formula, space group, system, method, remark, result
CoRuMg2Sb2, #15, "point defect Cu_Co, site fraction 1/4", r²SCAN, -, density of states within about 0.4 eV of the Fermi level 0.479 states/eV per atom; spin polarisation near the Fermi level 0.20 %; net spin moment of the cell 3.055 μB; largest spin moment on one atom 1.278 μB
SnPd2U2 (100), #127, t_film = 7.4 Å, PBEsol, -, surface energy 1.64 J/m²
CaSb, P63/mmc, -, r²SCAN, doubtful, refractive index at 589 nm 2.244; extinction coefficient at 589 nm 0.733
Zn3AgAu12, #123, "point defect V_Au[0] (site 2 of 5), 32-atom supercell", r²SCAN, -, mean outward shift of the defect site's first shell of neighbours -0.061 Å; largest shift of a host atom 0.100 Å
Rb2As3, #69, "point defect As_i[0], 30-atom supercell", HSE06, -, calculated widest gap near the Fermi level 0.870 eV; calculated gap between filled and empty levels 0.000 eV
Ti (titanium), #191, "point defect Pb_Ti (14-fold site), site fraction 1/36", r²SCAN, "doubtful: the average over energy may be far from the value at the Fermi level itself, and can even change the other way", density of states within about 0.4 eV of the Fermi level 1.038 states/eV per atom
Au2CuPt2Ba, #66, -, r²SCAN, -, volume 19.9 Å³ per atom
AuRh2Mg8, #2, "point defect H_i[0], 33-atom supercell", PBEsol, -, density of states within about 0.4 eV of the Fermi level 0.341 states/eV per atom
Hf6Co4SiGe5, Cm, -, PBEsol, -, volume 15.4 Å³ per atom
Ag2Al, P2/m, "Li substituting for Ag (next to 10 Ag and 2 Al), 1 in 16", PBEsol, doubtful, density of states within about 0.4 eV of the Fermi level 0.269 states/eV per atom
Y2Fe2CSi2, C2/m, -, PBEsol, -, energy of formation -0.79 eV per atom
ScYLa2, #160, -, r²SCAN, -, volume 32.8 Å³ per atom
Cr3Hf3AsP2, #189, -, r²SCAN, -, density of states within about 0.4 eV of the Fermi level 0.689 states/eV per atom; energy of mixing from HfCrP and HfCrAs in the P-62m structure 31.52 meV/atom
Th7Te12, #174, "point defect V_Te[0] (site 3 of 4), 38-atom supercell", PBEsol, -, density of states within about 0.4 eV of the Fermi level 0.551 states/eV per atom
Si2C (disilicon carbide), #10, -, HSE06, -, calculated band gap 0.00 eV
AgP2F12, -, two-dimensional (2D) nanosheet, LDA, "doubtful: the average over energy may be far from the value at the Fermi level itself, and can even change the other way", density of states within about 0.4 eV of the Fermi level 0.220 states/eV per atom
γ-TiAl, P4/mmm, "Y substituting for Ti, 1 in 16", LDA, doubtful: it includes the strain energy of another functional's geometry, substitution energy 0.94 eV
CsIF, I4/mmm, "(101) surface, 8.5 Å film", optB86b-vdW, -, ionization potential 4.51 eV
Sc7Cl12, #148, "point defect Al_Sc (6-fold site), site fraction 1/14", PBEsol, -, density of states within about 0.4 eV of the Fermi level 0.684 states/eV per atom
Pt2STe3, -, "point defect V_Pt[0] (next to 1 S and 5 Te) in a sheet, 36-atom supercell", HSE06, -, height between the outermost atoms 3.989 Å; mean outward shift of the defect site's first shell of neighbours -0.259 Å; largest shift of a host atom 2.332 Å
InPd8 (110), #139, t_film = 11.8 Å, LDA, doubtful: it includes the strain energy of another functional's geometry, surface energy 2.18 J/m²
Zn2HgSSe2 (010), #8, t_film = 8.0 Å, r2SCAN+D4+SOC, doubtful: it includes the strain energy of another functional's geometry, surface energy 0.43 J/m²
Cs2AsF5, #107, -, PBEsol, -, bulk modulus 17 GPa
CdZn2S2Se, #36, -, PBEsol, -, volume 21.9 Å³ per atom